| Formula | System | Theory | Remark | Electric displacement field at the center of the film [μC/cm²] |
|---|---|---|---|---|
| shorted FeCAP made of (001)-oriented Pca21 Hf0.5Zr0.5O2 and (100)-oriented, oxygen-terminated RuO2 electrodes | 8 cation planes thick, ordered alloy, rutile RuO2 strained to fit the film, abrupt single-domain model, polarization counted from cubic fluorite, with 1/2 O added and 1/2 H added for each outermost cation at its top interface, polarized toward the top interface | r2SCAN+rVV10 | not checked against measurements; sensitive to spin | 57.8 |